DFT results

Q: What does GGA-PBEsol give for intermetallic TaMnRuAl [#216]?
A: The maximum local spin moment is 0.820 Bohr magnetons.

Task: estimate the LDA result for Co3Al2GeO8 [#44].
Answer: maximum local spin moment 2.301 Bohr magnetons